Computed values

gaseous Se(NH2)(NEtMe), name: amido(ethylmethylamido)selenium by B2GP-PLYP-D3(BJ)//ωB97X-D3(BJ) (remark: not checked against measurements) -> vertical ionization potential 8.42 eV
gaseous PtI, name: platinum monoiodide by ωB97M-V//ωB97X-D3(BJ) (remark: not checked against measurements; includes a large, rough spin-orbit shift) -> vertical ionization potential 8.68 eV, adiabatic EA 2.07 eV
gaseous AlCpMe2, name: (cyclopentadienyl)dimethylaluminium by r²SCAN-D4//ωB97X-D3(BJ) (remark: not checked against measurements) -> vertical ionization potential 7.77 eV, adiabatic ionization potential 7.69 eV
gaseous GeClBr, name: bromochlorogermylene by PBE0-D3(BJ)//ωB97X-D3(BJ) -> vertical ionization potential 10.03 eV
gaseous Cu(O2CH), name: (formato)copper by PBE0-D3(BJ)//ωB97X-D3(BJ) (remark: not checked against measurements; the double hybrid and the other functionals disagree) -> vertical ionization potential 9.17 eV, adiabatic ionization potential 8.80 eV
gaseous Bi(NMe2), name: (dimethylamido)bismuth by PBE0-D3(BJ)//ωB97X-D3(BJ) (remark: not checked against measurements; a ground state's spin is unsure) -> vertical ionization potential 6.91 eV, adiabatic ionization potential 6.85 eV, vertical electron affinity (VEA) 0.89 eV, adiabatic EA 1.04 eV
gaseous MoCl2(OEt), name: dichloro(ethoxo)molybdenum by ωB97M-V//ωB97X-D3(BJ) (remark: not checked against measurements) -> vertical ionization potential 8.60 eV, adiabatic ionization potential 7.96 eV, vertical electron affinity (VEA) 0.97 eV, adiabatic EA 1.72 eV, VDE (anion) 2.64 eV
gaseous NbO2F, name: fluorodioxoniobium by PBE0-D3(BJ)//ωB97X-D3(BJ) (remark: not checked against measurements) -> vertical ionization potential 10.97 eV, adiabatic ionization potential 10.63 eV, vertical electron affinity (VEA) 2.16 eV, adiabatic EA 2.29 eV, VDE (anion) 2.45 eV
gaseous VCp, name: (cyclopentadienyl)vanadium by r²SCAN-D4//ωB97X-D3(BJ) -> vertical ionization potential 5.74 eV, adiabatic ionization potential 5.68 eV
gaseous Zr(OMe)3, name: trimethoxozirconium by PBE0-D3(BJ)//ωB97X-D3(BJ) (remark: not checked against measurements) -> vertical ionization potential 6.10 eV, adiabatic ionization potential 5.88 eV, vertical electron affinity (VEA) 0.14 eV, adiabatic EA 0.20 eV, VDE (anion) 0.20 eV
gaseous Ir(Me-amd)(CO)2, name: dicarbonyl(N,N'-dimethylacetamidinato)iridium by r²SCAN-D4//ωB97X-D3(BJ) (remark: not checked against measurements) -> vertical ionization potential 7.38 eV, adiabatic ionization potential 7.18 eV, adiabatic EA 0.33 eV, VDE (anion) 1.03 eV
gaseous HfBr(NMe2), name: bromo(dimethylamido)hafnium by ωB97M-V//ωB97X-D3(BJ) (remark: not checked against measurements; the spin-orbit correction may lower a closed shell slightly too much) -> vertical ionization potential 6.91 eV, adiabatic ionization potential 6.62 eV, vertical electron affinity (VEA) 0.44 eV, adiabatic EA 0.65 eV